Calculated properties

With DFT (PBEsol), we obtain for the v_Si^{0} defect in CMoSiW (P3m1) (36-atom supercell, referenced to the pure elements) a formation enthalpy of 1.7 eV.
Calculations on a neutral Cu interstitial in PtS (P42/mmc) (under -1% of biaxial strain in the (001) plane, 32-atom cell, Pt-rich) with DFT (r2SCAN) (remark: doubtful: it includes the strain energy of another functional's geometry) yield a formation enthalpy of 1.9 eV.
With SevenNet-l3i5 (machine-learned potential), we obtain for the v_P^{0} defect (site 5 of 6) in AlGa2In3P6 (P3m1) (36-atom supercell, referenced to the pure elements) a formation enthalpy of 1.6 eV.
With revTPSS, we obtain for the v_Ga^{0} defect in Al3As4Ga (P1) (32-atom supercell, referenced to the pure elements) (remark: doubtful: it includes the strain energy of another functional's geometry) a formation enthalpy of 3.7 eV.
Calculations on the B_i^{0} defect in B4MgSc (Pmmm) (24-atom supercell, referenced to the pure elements) with DFT-LDA (remark: doubtful: it includes the strain energy of another functional's geometry) yield a formation enthalpy of 3.2 eV.
Calculations on the v_W^{0} defect in body-centered cubic W (32-atom supercell, referenced to the pure elements) with GFN1-xTB (tight binding) yield a formation enthalpy of 1.2 eV. Measurements on W (Im-3m) find a vacancy formation energy of 3.5 eV.
Calculations on a neutral Si vacancy (site 1 of 2) in GeSi5N8 (I-4) (28-atom cell, from the pure elements) with DFT-LDA (remark: doubtful: it includes the strain energy of another functional's geometry) yield a formation enthalpy of 11.3 eV.
Calculations on the Ne_i^{0} defect in InN4Sc2Y (Pmm2) (+2% biaxial strain in the (001) plane of the ordered structure, 32-atom supercell, referenced to the pure elements) with PET-OMat-S (machine-learned potential) yield a formation enthalpy of 5.1 eV.
With DFT (PBE), we obtain for the As_Fe^{0} defect (9-fold site) in tetragonal AsFe2 (As-rich limit, 24-atom supercell) a formation enthalpy of 0.9 eV.
Calculations on the B_Ga^{0} defect in Al2BGaN4 (Fmm2) (32-atom supercell, referenced to the pure elements) with DFT (PBEsol) (remark: doubtful: it includes the strain energy of another functional's geometry) yield a formation enthalpy of -0.5 eV.
With PET-MAD-S 1.6 (machine-learned potential), we obtain for the Ag_Mg^{0} defect in Ag4LiMg3 (Im-3m) (32-atom supercell, referenced to the pure elements) a formation enthalpy of 0.5 eV.
Calculations on the v_In^{0} defect in GaInSe2 (P4/mmm) (32-atom supercell, referenced to the pure elements) with DFT (PBEsol) yield a formation enthalpy of 0.1 eV.